First-principles data

Within r2SCAN, an O atom (neighbours Ga at 1.93 Å (which has 5 O), In at 2.12 Å (6 O), In at 2.16 Å (6 O), In at 2.33 Å (5 O); 2.7 Å from the defect) at an O vacancy holding one H (charge +1; as H on metal; the missing O was bonded to 3 In and 1 Ga; nearest metals In at 2.1 Å, Ga at 2.2 Å, In at 2.2 Å, In at 2.5 Å and In at 3.4 Å) in amorphous indium-gallium oxide (3:1 In:Ga) (remark: such values missed their lab check; a learned potential made the glass) is found to have a ¹⁷O NMR quadrupolar coupling parameter C_Q of 1.90 MHz and an EFG asymmetry parameter η of 0.15.
An O atom (bonded to 3 In and 1 Zn; to 4 In without the defect; 2.86 Å from the defect) at interstitial H (charge +1; as a hydroxyl; nearest metals Zn at 2.3 Å, In at 2.7 Å, Zn at 2.8 Å, In at 2.9 Å and Zn at 3.0 Å) in amorphous In-Zn oxide (In:Zn = 1:2) was studied in r2SCAN (remark: such values missed their lab check; a learned potential made the glass; includes a lasting rearrangement of the glass), where its ¹⁷O NMR quadrupolar coupling parameter C_Q equals 2.78 MHz and its EFG asymmetry parameter η equals 0.46.
Ir at the Al position in wurtzite aluminum nitride (defect conc. 1E20/cm3, q = -1, 3 unpaired e⁻, directional avg., excl. free-carrier scattering) was studied in HSE06 (partly with r2SCAN force constants) + T-matrix and Boltzmann transport (remark: the same calculation in r2SCAN missed its lab check on dopants that give free carriers; the defect's scattering is probably a little low; leaves out scattering by the defect's spin or reorientation), where its lattice contribution to the thermal conductivity at 200 K equals 138 W/(m K), its lattice contribution to the thermal conductivity at 400 K equals 96.3 W/(m K) and its lattice contribution to the thermal conductivity at 600 K equals 72.2 W/(m K).
Within r2SCAN-D4//ωB97X-D3(BJ), the gas-phase oxidative-addition pathway from Pt(CH<sub>2</sub>CHCH<sub>2</sub>)<sub>2</sub> + HBr to PtH(CH<sub>2</sub>CHCH<sub>2</sub>)<sub>2</sub>Br (remark: the same calculation in ωB97M-V missed its lab check on activation energies) is found to have an enthalpic barrier at 298 K from infinitely separated reactants along the singlet reaction path of 31.5 kJ mol⁻¹.
Within HSE06 on r2SCAN geometries, a Ga atom (bonded to 4 O at 1.81 to 1.86 Å) in amorphous In-Ga-Zn oxide (In:Ga:Zn = 3:2:1) (defect-free, quenched sample 3) (remark: such values missed their lab check; a learned potential made the glass) is found to have a ⁷¹Ga C_Q of -12.8 MHz.
An O atom (neighbours Zn at 1.90 Å (which has 4 O), Zn at 1.98 Å (4 O), Zn at 2.00 Å (4 O), Ga at 2.11 Å (5 O)) in amorphous oxide with a metal composition of In:Ga:Zn = 2:1:3 (non-defective cell, melt-quench realization 3, spectrum broadened by 1 eV, photon energies calibrated using the experimental ZnO peak) was studied in r2SCAN with a full core hole (remark: not checked against measurements; a learned potential made the glass), where its O K-edge XANES peak height (absolute cross section, peak 1 of 3) equals 0.93 Mb, its O K-edge XAS peak cross-section (peak 2 of 3) equals 0.89 Mb and its σ<sub>peak</sub> (O K-edge XAS, peak 3 of 3) equals 0.47 Mb.
Within ωB97M-V/SMD//B3LYP-D4, HF<sub>2</sub>⁻-induced splitting of Ti(OH)F<sub>2</sub>-OTi(OH)<sub>3</sub> (TiO<sub>2</sub> model cluster) at its Ti–O bond under aqueous conditions (3 additional explicit H₂O, etchant at 1 mol L⁻¹, path starting with binding of the new group at the metal center) (remark: this method missed its lab check; includes the metal's uptake of water; the metal may hold too few waters; forms with a further bridge, which can be much lower, were left out) is found to have an electronic complexation energy (reactant complex minus separated reactants) of -116.0 kJ mol⁻¹, an electronic energy change from the isolated reactants to the first TS (titanium–fluorine bond formation and hydrogen transfer) of -85.6 kJ mol⁻¹, a first-intermediate electronic energy (after the metal binds a new group other than water, before bond cleavage) referenced to the reactants at infinite separation of -147.8 kJ mol⁻¹, an electronic energy at the second saddle point (forming Ti···F bond) with the separated reactants taken as zero of -113.4 kJ mol⁻¹, an electronic energy, with respect to the isolated reactants, of the second intermediate with the bond unbroken and a new group other than H2O bound to the metal centre of -173.1 kJ mol⁻¹ and an E(TS3) − E(separated reactants) for the step with 2 H transfers of -106.6 kJ mol⁻¹.
An unsupported Ø 1 nm nanowire with [0001] axial orientation, made of tantalum disilicide (TaSi<sub>2</sub>) in P6<sub>2</sub>22 (36 atoms per unit cell, composition Ta<sub>12</sub>Si<sub>24</sub>) was studied in PBEsol on rescaled r2SCAN geometries (remark: not checked against measurements; partly reconstructed from the ideal cut), where its E − E<sub>bulk</sub> per atom at 0 K equals 0.871 eV atom⁻¹ and its excess energy per unit nominal surface area at 0 K equals 2.44 J/m².